DFT results

crystal  case  theory  remark  result
gaseous C6F5  name: pentafluorophenyl radical  ωB97M-V//ωB97X-D3(BJ)  not checked against measurements; spin-contaminated  IE_v 10.00 eV
gaseous ZrCl(OH)  name: chloro(hydroxo)zirconium  PBE0-D3(BJ)//ωB97X-D3(BJ)  not checked against measurements; a ground state's spin is unsure; not a one-electron transition, so may not be a spectrum's first strong band  IE_v 7.01 eV
gaseous Ni(OH)  name: hydroxonickel  B2GP-PLYP-D3(BJ)//ωB97X-D3(BJ)  not checked against measurements; spin-contaminated; an electronic state is unsure  IE_v 8.18 eV; adiabatic ionisation potential (AIP) 8.06 eV; vertical electron affinity 1.13 eV
gaseous Zn(OH)2  name: dihydroxozinc  CCSD(T)//ωB97X-D3(BJ)  not checked against measurements  IE_v 11.36 eV; adiabatic ionisation potential (AIP) 10.98 eV; electron affinity (adiabatic) 0.17 eV; vertical photodetachment energy of the anion 1.38 eV
gaseous SnCl2(OH)  name: dichloro(hydroxo)tin  PBE0-D3(BJ)//ωB97X-D3(BJ)  not checked against measurements  IE_v 9.43 eV; adiabatic ionisation potential (AIP) 8.51 eV; vertical electron affinity 2.88 eV; electron affinity (adiabatic) 3.70 eV; vertical photodetachment energy of the anion 4.28 eV
gaseous Sn(SiH3)  name: (silyl)tin  PBE0-D3(BJ)//ωB97X-D3(BJ)  not checked against measurements  IE_v 7.25 eV; adiabatic ionisation potential (AIP) 7.16 eV; vertical electron affinity 1.49 eV; electron affinity (adiabatic) 1.59 eV; vertical photodetachment energy of the anion 1.64 eV
gaseous SnHEt  name: ethylhydridotin  PBE0-D3(BJ)//ωB97X-D3(BJ)  not checked against measurements  IE_v 8.10 eV; adiabatic ionisation potential (AIP) 7.75 eV; vertical electron affinity 0.95 eV; electron affinity (adiabatic) 1.03 eV; vertical photodetachment energy of the anion 1.04 eV
gaseous InMe2(NC4H8)  name: dimethyl(pyrrolidino)indium  PBE0-D3(BJ)//ωB97X-D3(BJ)  not checked against measurements  IE_v 7.24 eV; adiabatic ionisation potential (AIP) 6.56 eV; electron affinity (adiabatic) 0.36 eV; vertical photodetachment energy of the anion 1.09 eV